Calculations on nitrogen at the oxygen position (NO) in zircon-type hafnium orthosilicate (charge 0, spin 1/2, about Cs symmetry, nucleus: O with 1 Si at 1.63 Å and 2 Hf at 2.11 to 2.28 Å, 2.82 Å from the atom with the most spin, mean of 2 alike) with DD-PBE0 on HSE06 geometries (remark: the sign means little, as η is near 1) yield a ¹⁷O CQ of 2.75 MHz.
With hybrid DFT (HSE06), we obtain for the germanium–boron complex (GeSi–BSi) in alpha-quartz silicon dioxide (charge +1, spin 1, about C1 symmetry, nucleus: Ge with 4 O at 1.71 to 1.79 Å, part of the defect, 3.55 Å from the atom with the most spin) (remark: HSE06, which gave the structure, may spread the hole too far; the isotropic part lacks core polarization) an a_iso(⁷³Ge) of 2.43 MHz and a uniaxial part (A∥ − A_iso)/2 of the Ge-73 hyperfine tensor of -0.23 MHz.
Calculations on F at the Ir(111)/α-Al₂O₃(0001) coincidence interface with Al-terminated α-Al₂O₃ (interfacial solute density of one atom per 0.77 nm², 3:1 surface cells in coincidence at 30°, Al₂O₃ side strained by -1.1% and -1.1%) with DFT (PBEsol) (remark: the same calculation in r2SCAN missed its lab check; an idealized interface, with no sites tried inside the Al2O3; the cell's two interfaces act on each other across the thin layer) yield a Rice-Wang change in work of separation per solute atom, solute on the Ir fracture surface (negative if embrittling) of -2.35 eV.
With HSE06-D3(BJ)//r2SCAN+rVV10, we obtain for the reaction SiH2(g) + Cl* → SiH2Cl* (insertion in a surface bond) at a surface Si atom that is rebonded to a step on Cl-covered Si(001)-2×1 with rebonded SB steps (4.73 nm² cell) (remark: not checked against measurements; a structure isn't fully relaxed) a pre-reaction adsorption energy, negative when bound of -2.00 eV and a reaction energy ΔE, separated reactants → product, at the most favorable site found of -3.11 eV.
With r2SCAN+rVV10, we obtain for initially bare Mo(100), after adsorbing 1.3 S per nm² (0.79 nm² cell) (remark: a rebuilt layer, which a real surface needn't reach; r2SCAN+rVV10's magnetism here may be an artefact) a broken back-bond count per simulation cell of 1.
Calculations on the reaction [C2H3O2]* + Hf(NMe2)4 → NMe2* + [C2H3O2]Hf(NMe2)3 (Hf(NMe2)4 = tetrakis(dimethylamido)hafnium) at a full inhibitor layer of acetic acid (bound by AcOH + NH2* → C2H3O2* + NH3; 4.3 per nm²) on a-Si₃N₄ slab terminated by NH₂ (4.3 nm⁻²) and NH (4.3 nm⁻²) (A = 1.16 nm² per cell) with r2SCAN+rVV10 (remark: an unconfirmed saddle; one patch of a glass that a learned potential made; the slab has a lower form) yield a transition-state Bader charge of the reacting Si atom of 3.17 e, a transition-state Bader charge of the reacting O atom of -1.40 e, a transition-state Bader charge of the reacting Hf atom of 2.46 e and a transition-state Bader charge of the reacting N atom of -1.19 e.
With r2SCAN-D4//PBE0-D3(BJ), we obtain for the gas-phase reaction [AlF3]2 → 2 AlF3 a dissociation enthalpy (T = 298 K) of 210.2 kJ/mol.
With r2SCAN+rVV10, we obtain for ZrCp(NMe2)3 adsorbed on fluorinated α-Al2O3(0001), with 15.3 bridging F per nm² (molecular adsorption, coverage 0.73 nm⁻²) a surface preparation energy (distortion to the adsorption geometry) of 0.00 eV, a ΔE_def of the adsorbate of 0.07 eV, an E_int between the deformed adsorbate and surface of -0.66 eV and an adsorption energy contribution from nonlocal vdW correlation of -0.55 eV.
With r2SCAN + T-matrix and Boltzmann transport, we obtain for nickel at the silicon position (NiSi) in beta-silicon carbide (q = -1, 3 unpaired spins, without phonon-carrier scattering) (remark: this method missed its lab check on dopants that give free carriers; the defect's scattering is probably a little low; leaves out scattering by the defect's spin or reorientation; may not be converged in the phonon mesh) a lattice contribution to the thermal conductivity at 300 K with 1 × 10¹⁷ defects per cm³ of 504 W/(m·K), a lattice thermal conductivity at 300 K for a defect concentration of 1 × 10¹⁸ cm⁻³ of 491 W/(m·K), a phononic thermal conductivity at 300 K with 1 × 10¹⁹ defects per cubic centimetre of 419 W/(m·K), a lattice heat conductivity for 1 × 10²⁰ defects per cubic centimetre at 300 K of 258 W/(m·K) and a lattice thermal conductivity (LTC) with 1 × 10^21 defects/cm^3 at T = 300 K of 124 W/(m·K).
Calculations on an In atom (bonded to 5 O and 1 H; to 6 O without the defect; 1.97 Å from the defect) at an O vacancy holding one H (charge +1; as H on metal; the missing O was bonded to 1 In and 2 Ga; nearest metals Ga at 1.9 Å, Ga at 2.1 Å, In at 2.3 Å, Zn at 2.8 Å and Zn at 3.1 Å) in non-crystalline InGaZnO₄ with DFT (r2SCAN) (remark: such values missed their lab check, which had only other elements; a learned potential made the glass; includes a lasting rearrangement of the glass) yield an indium-115 quadrupolar coupling C_Q of -87 MHz and a η (EFG) of 0.75.
With r2SCAN-D4//PBE0-D3(BJ), we obtain for gaseous Pd(iPrCp)2 (remark: a ground state's spin is unsure) a singlet–triplet energy difference E(S) − E(T) of 0.2 kJ/mol.
Calculations on the aqueous cleavage of the Si-O bond of Si(NH2)2(OH)-OSiH3 (a cluster model of silicon oxynitride) by acid hydrolysis with H3O⁺ (3 further explicit waters, etchant at 1 mol/L, associative path) with B3LYP-D4/C-PCM (remark: this method missed its lab check; probably overstates the barrier, as another protonated group would leave first) yield a free energy rise between the two structures that determine the ωB97M-V barrier (25 °C) of 65.9 kJ/mol.
Calculations on a Ga atom (neighbours O at 1.83, 1.88 and 1.88 Å; H at 1.52 Å; nearest metal Ga at 3.03 Å; 1.52 Å from the defect) at interstitial H (charge -1; as H on metal; nearest metals Ga at 1.5 Å, Ga at 2.9 Å, Ga at 2.9 Å, Ga at 3.0 Å and Ga at 3.0 Å) in amorphous Ga2O3 with LAK ΔSCF on r2SCAN geometries (remark: not checked against measurements; a learned potential made the glass; usually not the lowest form at this charge; includes a lasting rearrangement of the glass; without the cell's charged background, about 0.2 eV higher per unit of positive charge) yield a XPS chemical shift ΔEb of the Ga 2p level relative to its mean in the defect-free film of -0.35 eV.
With r2SCAN molecular dynamics, we obtain for one impact of a neutral 15 eV He atom on bare W(100) (incident along the normal, on a line that passes 0.93 Å from W at the top and 1.44 Å from W 1.5 Å below the top, slab at 0 K, at the moment of the greatest force on the projectile) (remark: one trajectory, not a mean) a F_net on the projectile of 36.7 eV/Å, a projectile–W nearest-neighbor distance of 1.21 Å, a depth of the projectile relative to the highest host atom (positive below, negative above) of -0.02 Å and a projectile's kinetic energy of 3.16 eV.
With r2SCAN+rVV10, we obtain for a slab model of the monoclinic ZrO₂ (100) surface (P21/c, free-standing, 6 cation layers) (surface loading of 1 H₂O for every 28 Å² of each face) (remark: not checked against measurements) a separation of cation layers 1 and 2 (layer 1 outermost, mean of the two faces) of 2.269 Å, a separation of cation layers 2 and 3 (layer 1 outermost, mean of the two faces) of 2.806 Å and a separation of cation layers 3 and 4 (layer 1 outermost, mean of the two faces) of 2.262 Å.
Calculations on the aqueous conversion of [Pb(NH2OH)(OH)(H2O)4]⁺ (distorted pentagonal pyramidal, singlet, ligand bound by 1 amine N, protonated at O on N) to [Pb(NH2OH)(OH)(H2O)2]⁺ (seesaw, singlet, ligand bound by 1 amine N, protonated at O on N) (balanced by liquid water; ligand, in any protonation state: hydroxylamine) with PBE0-D3(BJ)/SMD//B3LYP-D4 with no outer waters (remark: not checked against measurements) yield a standard Gibbs energy change (ΔG°, 25 °C) of -26.0 kJ/mol.
With r2SCAN+rVV10//rev-vdW-DF2, we obtain for the reaction AlH(acac)* → Al(acac)* + H* on Co(0001) (acac: acetylacetonate) (remark: this method puts whole depositions too far uphill) a reaction energy at infinite separation of the adsorbed species of -0.14 eV.
Calculations on the recoil ejection of Ge(SH) from the surface of Ge(100)-(2×1), with one SH and one H on each dimer, and every SH on the same side of the row (surface-normal impulse toward the vacuum on all of Ge(SH), linked to the slab by 3 Ge–Ge bonds, its Ge located 2.38 Å below the uppermost atom, 1.28 nm² cell at 0 K) with r2SCAN molecular dynamics (remark: not checked against measurements) yield an estimated residual outward kinetic energy of Ge(SH) after escape, for a recoil energy of 6.926 eV of 0.21 eV and an estimated residual outward kinetic energy of Ge(SH) after escape, for a recoil energy of 7.307 eV of 0.65 eV.
With optB88-vdW//rev-vdW-DF2, we obtain for atomic Mo adsorbed on Mo/Si-terminated tetragonal MoSi2(110) (remark: the same calculation in rev-vdW-DF2 missed its lab check) a formation energy referenced to solid Mo of 1.80 eV.
Calculations on the reaction [C4H9S]* + Ru(tmm)(CO)3 → [C4H9S]Ru(tmm)(CO)2* + CO (Ru(tmm)(CO)3 = tricarbonyl(trimethylenemethane)ruthenium) at a full inhibitor layer of butanethiol (bound by BuSH → C4H9S* + ½ H2; 5.7 per nm²) on clean Ru(0001) (A = 1.57 nm² per cell) with optB88-vdW//r2SCAN+rVV10 (remark: not checked against measurements; from a constrained structure, not a true saddle) yield an energy of the transition state with respect to the separated reactants of 6.21 eV and a transition-state energy relative to the adsorbed state of 6.72 eV.
With transition-state theory on r2SCAN+rVV10, we obtain for the reaction [C2H3O2]* + Hf(OtBu)4 → OtBu* + [C2H3O2]Hf(OtBu)3* (Hf(OtBu)4 = tetrakis(tert-butoxo)hafnium) at a full inhibitor layer of acetic acid (bound by AcOH + OH* → C2H3O2* + H2O; 6.7 per nm²), less one molecule per cell, on a-HfO₂ (6.7 OH/nm²) (1.19 nm² periodic slab, gas held at 10 Pa) (remark: not checked against measurements; crowded by its periodic images; from a constrained structure, not a true saddle; one patch of a glass that a learned potential made; other bonds change too; the product can fall back, so it assumes a further step that takes 1 s; with estimated vibrations) a log10 of the net rate per site in s⁻¹ at 150 °C, for this reaction in the absence of competing ones of -13.6, a log10 of the net rate per site in s⁻¹ at 250 °C, for this reaction in the absence of competing ones of -12.2 and a log10 of the net rate per site in s⁻¹ at 350 °C, for this reaction in the absence of competing ones of -12.7.
Calculations on an O atom (of a hydroxyl; neighbours In at 2.24 Å (which has 5 O), In at 2.31 Å (6 O), In at 2.44 Å (5 O); H at 0.972 Å; 0.97 Å from the defect) at interstitial H (charge -1; as a hydroxyl; nearest metals In at 2.6 Å, In at 2.7 Å, In at 2.7 Å, In at 3.2 Å and In at 3.2 Å) in non-crystalline In₂O₃ with LAK ΔSCF on r2SCAN geometries (remark: a learned potential made the glass; it may ionize in a larger cell; metals trap two of the electrons, and in HSE06 such forms are almost never as stable as charge +1; includes a lasting rearrangement of the glass; without the cell's charged background, about 0.2 eV higher per unit of positive charge) yield a XPS chemical shift ΔEb of the O 1s level relative to its mean in the defect-free film of 1.82 eV.
Calculations on the ligand transfer F* + AlCl(CH3)2 → CH3* + AlFCl(CH3), which hands CH3 to a top Y atom (originally bonded to 8 F) on YF₃ (010) surface (surface area of 1.66 nm² per cell) with rev-vdW-DF2//r2SCAN+rVV10 (remark: not checked against measurements) yield a binding energy of the reactant on the surface before reaction (negative if bound) of -1.29 eV, an energy change of reaction, separated reactants to products after desorption of 0.93 eV, a ΔE from separated reactants to adsorbed products, prior to desorption of -0.89 eV and a desorption energy (E_des) of the gas-phase product of 1.82 eV.
With PBE0-D3(BJ), we obtain for the gas-phase reaction PH2(NEtMe) → PH2(NHMe) + C2H4 (remark: not checked against measurements) a reaction enthalpy at 298 K of 90.8 kJ/mol and an entropy change of the reaction at 298 K and 1 bar of 162 J/(mol K).
Calculations on the reactant complex of the gas-phase oxidative addition Rh(acac)(CO) + NH3 → RhH(acac)(NH2)(CO) (singlet; acac: acetylacetonate) with PW6B95-D3(BJ)//ωB97X-D3(BJ) (remark: not checked against measurements) yield a ΔH_298 with respect to the isolated reactants of -152.9 kJ/mol.
Calculations on aqueous-phase [RuO₃(OH)(H₂O)] (trigonal bipyramidal, doublet) with B3LYP-D4/C-PCM with no outer waters yield a highest harmonic vibrational frequency of 3800 cm^-1.
With rev-vdW-DF2//PBE0-D3(BJ), we obtain for the gas-phase reaction Hhfac → hfac + H (Hhfac: hexafluoroacetylacetone (enol), hfac: hexafluoroacetylacetonate) (remark: not checked against measurements) a reaction enthalpy at 298 K of 423.6 kJ/mol.
Calculations on initially bare Cu(111), after adsorbing 9.1 Br per nm² (0.66 nm² cell) with r2SCAN+rVV10 (remark: a rebuilt layer, which a real surface needn't reach; this method missed its lab check on level shifts) yield an electron work function of 6.52 eV and a modification-induced work function change, ΔΦ of 1.57 eV.
Calculations on the first transition state in the aqueous cleavage of the Si-Si bond of Si(OSiH3)3-SiH3 (a cluster model of silicon under its native oxide) by water (3 further explicit waters, in pure water, associative path; at this point: Si-O forms and 2 H transfers) with ωB97M-V/SMD//B3LYP-D4 yield a Wiberg bond index (WBI) for the Si-Si bond to the departing group of 0.86, a charge of the central Si in Knizia's intrinsic atomic orbital scheme of 1.50 e, an IAO partial charge of the leaving silicon atom of 0.28 e and a Si-O Wiberg bond order (forming bond) of 0.51.
Calculations on the gas-phase reaction BH2(CF3) → BH + CHF3 with transition-state theory on r2SCAN-D4//PBE0-D3(BJ) (remark: not checked against measurements; the program warned about an electronic state) yield a base-10 logarithm of the high-pressure limiting rate constant (in s⁻¹) at 200 °C of -28.9, a base-10 logarithm of the high-pressure limiting rate constant (in s⁻¹) at 300 °C of -21.5 and a base-10 logarithm of the high-pressure limiting rate constant (in s⁻¹) at 400 °C of -16.3.
Calculations on the reaction intermediate for Ge–Si bond cleavage by OH⁻ in the SiGe cluster model GeH(GeH₃)₂-SiH₃ in aqueous solution (3 further explicit waters, etchant at 1 mol/L, direct path with no adduct; at this point: with the bond broken and a new group on the center) with B3LYP-D4/C-PCM yield a length of the Ge–Si bond to the leaving group of 4.200 Å, a Ge–O bond distance (new bond) of 1.845 Å and an angle between the newly bound group and the leaving group at the reaction center of 48 deg.
With RPBE//r2SCAN+rVV10, we obtain for the etch step *NbF3 + *F → NbF4(g) (the Nb is an adatom, and takes F from the terrace) on Nb(110) bearing 3.3 terrace F per nm² (surface area of 1.23 nm² per cell) (remark: not checked against measurements; the initial surface has a lower form; the open-shell product is less sure) a reaction energy including product desorption of 1.75 eV.